[RPBE] Sc₃SiSe₂ (space group Immm): adsorption energy of N by RPBE = -0.53 eV
[HSE] ordered In₀.₅Ga₀.₅BO₃ (space group R-3): computed least direct gap = 5.61 eV
[r2SCAN+rVV10] Sr3Ga2P4 (space group C2/c): binding energy of a hydrogen-like donor = 26.7 meV, orbital radius of a hydrogen-like donor = 16.7 Å, static permittivity that screens a point charge = 16.0
[r²SCAN] (001) SnIr₂Dy₂ surface (space group C2/c): surface energy = 1.41 J/m²
[r²SCAN] Zr₆CO₂ (space group P-31m): bulk modulus = 166 GPa
[r²SCAN] BiIn₂Ce (space group P4/mmm): density = 8.63 g/cm³, cohesive energy = 3.34 eV/atom, states at Fermi level = 0.65 per eV per atom
[the study of doping limits (r2SCAN+rVV10, against HSE06's band edges)] SbAsSe₃ (space group Pnma): n-type doping limit below the conduction-band bottom = 0.10 eV
[r²SCAN] Hf2Ti3C4 (space group C2/m), (31-2) surface, slab: large: adsorption energy of F by r2SCAN = -2.36 eV
[r2SCAN+rVV10] NbSe (niobium monoselenide) (space group P-6m2), (10-11) surface plane: surface energy = 0.92 J/m²
[r²SCAN] SnBa₆SbN₂ (space group P-6m2), point defect V_N×, N-rich growth conditions: formation energy = 0.28 eV
[r2SCAN+rVV10] Cu₃TaTe₄ (copper tantalum telluride) (space group I-42m): formation energy = -0.07 eV per atom
[RPBE] (105) SnIn₆Pt₂Ce surface (space group I4/mmm): work function = 3.70 eV
[r²SCAN] MoSn₁₁O₂₄ (space group Pmmm): density = 6.84 g/cm³, energy above competing phases = 17 meV/atom, cohesive energy = 4.92 eV/atom
[HSEsol] In₈Ag₈OTe₁₅ (space group C2): computed band gap = 0.72 eV
[r²SCAN] In₂₆Ti₂₆N₁₃Cl (space group R3), spin-paired calculation: formation energy = -0.88 eV per atom
[r2SCAN+rVV10] (111) Y₂CaTe₄ surface (space group P2/m): surface energy = 0.47 J/m²
[r²SCAN] Hf₄O (space group Cmce): magnetic moment = 0.00 μB per atom
[r2SCAN+rVV10] (100) RhAgTe₄ surface (space group P2/m): work function = 5.21 eV
[r²SCAN] Ni₄Zr₂HfSb₄ (space group P-42m): magnetic moment = 0.00 μB per atom
[r²SCAN] PdAl3 (space group P21/m), (001) surface: surface energy = 1.11 J/m²
[r²SCAN] (021) AlPd₂La₂ surface (space group C2/c): surface energy = 1.04 J/m²
[HSE] ordered Cd₀.₈Zn₀.₂S (space group R3m): computed least direct gap = 2.23 eV, computed band gap with spin-orbit coupling = 2.21 eV
[r²SCAN] orthorhombic lithium magnesium nitride: magnetic moment = 0.00 μB per atom
[r²SCAN] Cu₅Ni₄ (space group I4/mmm): largest atomic moment = 0.50 μB, magnetisation = 0.00 T, size of the spin polarisation at Fermi level = 0.00 %, lead of parallel spins over the best other order = -5 meV per magnetic atom
[r²SCAN] AlZr₄C₂ (space group Cmcm): magnetic moment = 0.00 μB per atom
[r2SCAN+rVV10] (20-1) Ge₄SiSe₆ surface (space group Cc) (remark: may be polar): surface energy = 0.31 J/m²
[r²SCAN] Sr3Cd2Sn3 (space group Cmcm): magnetic moment = 0.00 μB per atom
[HSE] GaSb (gallium(III) antimonide): formation energy = -0.25 eV per atom; vs experiment: formation enthalpy = -41.8 kJ/mol (298 K)
[r²SCAN] Cu₄Hf₃Ge₂ (space group P-62m): spin polarisation of the current, negative for the minority spin = 0.00 %, lowest plasma frequency of any direction = 2.43 eV, highest plasma frequency of any direction = 2.44 eV, resistivity times mean free path = 29.0 10⁻¹⁶ Ω m², resistivity times mean free path, along the best axis = 28.3 10⁻¹⁶ Ω m², resistivity times mean free path, along the worst axis = 30.4 10⁻¹⁶ Ω m²
[r2SCAN+U] ordered NiSn₀.₉₃₇₅Ge₀.₀₆₂₅O₃ (space group R3): bulk modulus = 184 GPa
[r²SCAN] ordered CdSn₀.₅Si₀.₅N₂ (space group Pmn2₁): electronic permittivity by r2SCAN = 6.39
[r²SCAN] Ru₂MgBa₃O₉ (space group P6₃/mmc), point defect V_O×: change of the net moment by a vacancy = 0.00 μB